ordered In₀.₈Ga₀.₂P [I4̄]; PET-MAD-S 1.6 (machine-learned potential); ΔEf -0.40 eV/atom
magnesium indate [Cmcm]; SG4; V/N 11.7 Å^3/atom
KTlIn₂F₄ [Pm]; r2SCAN meta-GGA; ΔEf -2.13 eV/atom
AlB2PAs2 [Imm2]; TASK; harmonic average of the effective mass of holes over crystal directions 0.246 m0
Cs₂PdBr₃Cl [Amm2]; DFT (PBEsol); bulk modulus B0 10 GPa
CuInSe2 [R3m], on the lattice of CuInS2; DFT (PBEsol); electronic density of states near the Fermi level (within about 0.2 eV) 0.067 states/eV per atom
PdRh₂Zn [I4̄m2]; DFT-LDA; ΔEf -0.16 eV/atom
LaAgOSe [P4/nmm]; vdW-DF2; Debye temperature (elastic) 246.5 K
Hf5Ni3 [P4/mmm]; DFT (PBEsol); electronic density of states near the Fermi level (within about 0.2 eV) 0.905 states/eV per atom; modulus of rigidity (Hill average) 53.94 GPa; E_VRH 144.0 GPa; elastic stiffness coefficient c11 233.7 GPa; elastic stiffness coefficient c12 97.56 GPa; elastic stiffness coefficient c13 113.8 GPa
ordered VNbMo₀.₅W₀.₅P₃ [R3]; MACE-MPA-0 (machine-learned potential); elastic stiffness coefficient c44 171.6 GPa; highest Gamma-point phonon wavenumber of the calculated cell 366.5 cm-1; ΔE_mix vs. R3 VNbMoP₃ and R3 VNbWP₃ -3.221 meV atom⁻¹; Poisson's ratio νH in the Hill approximation 0.248; polycrystalline longitudinal sound velocity 7.498 km s⁻¹; S-wave velocity of the polycrystalline material 4.339 km s⁻¹
Sc₂InO [R3̄m]; r2SCAN meta-GGA; volumetric mass density 5.467 g/cm3; ⟨dNN⟩ 2.442 angstrom; a-axis length 3.276 angstrom; cell length c 21.64 angstrom; O-site bond length averaged over the 6 nearest neighbours 2.232 angstrom
ordered IrPTe₀.₇₅S₀.₂₅ [R3]; HSE06 hybrid DFT; volumetric mass density 10.33 g/cm3; ⟨dNN⟩ 2.378 angstrom; a-axis length 8.367 angstrom; cell length c 10.40 angstrom; mean nearest-neighbour (NN) distance of tellurium for a coordination number of 4 2.556 angstrom; mean nearest-neighbour (NN) distance of sulfur for a coordination number of 4 2.482 angstrom